compound & symmetry & case & functional & remark & net moment [μB/atom] & lab value \\
\hline
orthorhombic Hf$_2$ZrVN$_4$ & Pmmm & at 9 GPa & DFT (LDA) & - & 0.00 & - \\
trigonal Fe$_2$Pt & P-3m1 & - & optB86b-vdW & - & 2.01 & - \\
orthorhombic Fe$_2$CoNiGe$_8$ & Immm & - & AM05 & - & 0.10 & - \\
monoclinic NiOF$_3$ & C2/m & - & DFT-HSE06 & doubtful: the run may have ended in a false, metastable or unconverged electronic or spin state & 0.40 & - \\
cubic TiCo & Pm-3m & -2% biaxial strain in the (110) plane & LDA (VWN) & - & 0.00 & - \\
monoclinic Cu$_2$CrSe$_4$ & C2 & - & rev-vdW-DF2 & - & 0.02 & - \\
tetragonal MgCoAu$_2$B & P4/mmm & - & DFT-HSE06 & - & 0.40 & - \\
Mn6BGe2 & P-62m & - & DFT (LDA) & - & 1.61 & - \\
tetragonal Hf$_5$WCo$_4$ & P4/mmm & - & DFT-HSE06 & - & 0.34 & - \\
orthorhombic CrFCl$_2$ & Immm & - & SCAN & - & 0.75 & - \\
NpSO$_5$ & - & 2D sheet & PBEsol+U & - & 0.14 & - \\
VO$_2$(R) & - & +2.25% shear strain between [110] and [001] & HSE12s & - & 0.33 & - \\
TiAlCo2 & P4/mmm & - & mBEEF & - & 0.26 & TiAlCo2 (L2_1 Heusler, Fm-3m): saturation moment per atom = 0.185 μB \\
Mn3Pd4In & I4/mmm & at 4 GPa & DFT-PBEsol & not the ground state & 1.60 & - \\
YbMn2Ge2 & I4/mmm & -1.6% biaxial strain in the (001) plane & DFT-PBEsol & not the ground state; 4f moments left out & 0.76 & - \\
Ba2CaRuSe6 & I4/m & +1.2% biaxial strain in the (001) plane & DFT-PBEsol & - & 0.07 & - \\
orthorhombic Pd$_6$CoAl$_2$ & Fmmm & +2% biaxial strain in the (001) plane & DFT-PBEsol & - & 0.25 & - \\
tetragonal C$_4$H$_{12}$F$_2$CuN$_{20}$ & P4nc & - & HISS & - & 0.03 & - \\
LaMn2GeSi & I4mm & - & WC & - & 0.70 & - \\
orthorhombic U$_3$O$_8$ & Cmmm & started as Cmmm & DFT-r2SCAN & - & 0.18 & - \\
trigonal AcRuCoO$_6$ & P312 & -3% biaxial strain in the (10-10) plane, other dimensions held & DFT-r2SCAN & - & 0.22 & - \\
FeAu & R-3m & spins alternating (0001) planes & DFT-r2SCAN & - & 0.00 & - \\
monoclinic MnTaSe$_3$ & P2$_1$/m & - & r²SCAN+rVV10 & doubtful: it relaxed to a cell whose proportions differ from the given one's by over 8% & 0.00 & - \\
hexagonal CrCoGe & P6$_3$/mmc & - & DFT-PBEsol & - & 0.73 & - \\